monoclinic ZrO2 in P21/c, Pt on Zr's site, charge +2, spin 1, about C1 symmetry, nucleus: Zr with 7 O at 2.06 to 2.26 Å, 4.33 Å from the atom with the most spin
functional: HSE06 hybrid DFT
remark: hardly checked against measurements for such a metal; a lower, rearranged state exists; the isotropic part is numerically unsure by about 3 MHz; the isotropic part lacks core polarization
a_iso(⁹¹Zr): -5.49 MHz

HfZrO4 in Pc, W on Hf's site next to a vacancy of Zr, polar orthorhombic phase, Hf and Zr in alternate (001) planes, charge -3, spin 1/2, about C1 symmetry, nucleus: Zr with 7 O at 2.04 to 2.25 Å, 3.47 Å from the atom with the most spin
functional: HSE06 hybrid DFT
remark: hardly checked against measurements for such a metal; the isotropic part is numerically unsure by about 3 MHz; the isotropic part lacks core polarization
a_iso(⁹¹Zr): -12.9 MHz

ZrSiO4 in I41/amd, P on Si's site next to Y on Zr's site, charge +1, spin 1/2, about Cs symmetry, nucleus: Zr with 8 O at 2.06 to 2.28 Å, 2.28 Å from the atom with the most spin
functional: HSE06 hybrid DFT
remark: the isotropic part is numerically unsure by about 3 MHz; the isotropic part lacks core polarization
a_iso(⁹¹Zr): 6.76 MHz

monoclinic hafnium(IV) oxide in No. 14, Nᵢ–Zr_Hf complex, charge +2, spin 1/2, about C1 symmetry, nucleus: Zr with 7 O at 2.07 to 2.29 Å and 1 N at 2.40 Å, part of the defect, 2.4 Å from the atom with the most spin
functional: DD-PBE0 on HSE06 geometries
remark: the isotropic part is numerically unsure by about 3 MHz; the isotropic part lacks core polarization
a_iso(⁹¹Zr): 5.47 MHz